Si–Mg–Al–Zr–O glass (17.1 at.% Si, 8.2 at.% Mg, 6.3 at.% Al, 5.6 at.% Zr and 62.9 at.% O) by r2SCAN+rVV10 (remark: a learned potential made the glass) -> 300 K min. thermal conductivity (Cahill-Pohl) 1.1 W/m·K, Cahill–Pohl κ_min(T → ∞) 1.3 W/m·K, longitudinal acoustic (LA) sound velocity vLA 5.95 km s⁻¹, transverse acoustic velocity 3.42 km s⁻¹
Hf–Sr–Al–Zr–O glass (21.7 at.% Hf, 10.8 at.% Sr, 2.6 at.% Al, 2.2 at.% Zr and 62.6 at.% O) by r2SCAN+rVV10 (remark: a learned potential made the glass) -> density 7.20 g/cm³
Si–Al–O–N glass (35.8 at.% Si, 4.9 at.% Al, 20.2 at.% O and 39.2 at.% N) by r2SCAN+rVV10 (remark: a learned potential made the glass) -> electronic contribution to the dielectric constant 3.53, relative permittivity εr (static) 7.43
Hf–Ti–La–O glass (22.3 at.% Hf, 6.5 at.% Ti, 5.5 at.% La and 65.8 at.% O) by r2SCAN+rVV10 (remark: a learned potential made the glass) -> harmonic lattice specific heat CV at 500 K 0.367 J g⁻¹ K⁻¹, harmonic lattice specific heat CV at 600 K 0.379 J g⁻¹ K⁻¹